MS-B86bl gives W substituting for Zr in C15 ZrCo2 [Fd-3m] (1 in 8) a density of states N(E) averaged over approximately E_F ± 0.4 eV of 1.266 states/eV per atom. HSE06 predicts that Sc₃ZnO [Pm3̄m, no. 221] has a density of states N(E) averaged over approximately E_F ± 0.4 eV of 0.357 states/eV per atom, a Hill shear modulus of 84.67 GPa, a Young's modulus (Voigt–Reuss–Hill average) of 201.0 GPa, an elastic tensor component C11 of 217.0 GPa, an elastic tensor component C12 of 51.97 GPa and an elastic tensor component C44 of 86.14 GPa. r²SCAN predicts that a neutral O vacancy in BaW4O12 [Im-3m] (34-atom cell) has a density of states N(E) averaged over approximately E_F ± 0.4 eV of 0.245 states/eV per atom. PBEsol predicts that a neutral Ge-on-W antisite in W3Ge [Pm-3n] (32-atom cell) has a density of states N(E) averaged over approximately E_F ± 0.4 eV of 0.471 states/eV per atom. HSEsol gives Ir₁₃AuRh₂ [Cm, no. 8] (closely spaced dopants) a density of states N(E) averaged over approximately E_F ± 0.4 eV of 0.690 states/eV per atom. PBEsol gives Ni₅O₈ [R3̄m, no. 166] (remark: doubtful) a density of states N(E) averaged over approximately E_F ± 0.4 eV of 0.344 states/eV per atom and a maximum site-projected spin moment of 1.284 μ_B. r²SCAN predicts that ZrTiSe3Te [P3m1] (remark: doubtful) has a density of states N(E) averaged over approximately E_F ± 0.4 eV of 0.248 states/eV per atom. HSE06 gives a neutral Te interstitial in La5Zn2Te [I4/mcm] (32-atom cell) a density of states N(E) averaged over approximately E_F ± 0.4 eV of 0.741 states/eV per atom. BEEF-vdW gives Hf₅MoN₆ [P6̄m2, no. 187] a density of states N(E) averaged over approximately E_F ± 0.4 eV of 0.405 states/eV per atom. rev-vdW-DF2 predicts that Co₈Ga₇Ni [Fd3̄m, no. 227] (pair in the far arrangement) has a density of states N(E) averaged over approximately E_F ± 0.4 eV of 0.695 states/eV per atom, a spin polarization P close to the Fermi level of -1.31 %, a total spin moment m_s of the cell of 1.202 μ_B and a maximum site-projected spin moment of 0.190 μ_B. MS-PBEl gives YbB2 [P6/mmm] a density of states N(E) averaged over approximately E_F ± 0.4 eV of 0.300 states/eV per atom. rVV10 predicts that W-site Cr (site 1 of 2) in NbW₂MoS₈ [P1, no. 1] (sublattice concentration 1/6) has a density of states N(E) averaged over approximately E_F ± 0.4 eV of 0.334 states/eV per atom. HSE06 gives Mg₃Pt₁₂Bi [P4/mmm, no. 123] a density of states N(E) averaged over approximately E_F ± 0.4 eV of 0.523 states/eV per atom. r2SCAN+SOC gives Ge₅SiC [Imm2, no. 44] a density of states N(E) averaged over approximately E_F ± 0.4 eV of 0.083 states/eV per atom. LDA predicts that MgCu₄Bi [F4̄3m, no. 216] has a density of states N(E) averaged over approximately E_F ± 0.4 eV of 0.305 states/eV per atom. HSE06 predicts that a neutral Ga vacancy in BaAuGa [P2₁3, no. 198] (calculated in a cell of 24 atoms) has a density of states N(E) averaged over approximately E_F ± 0.4 eV of 0.453 states/eV per atom.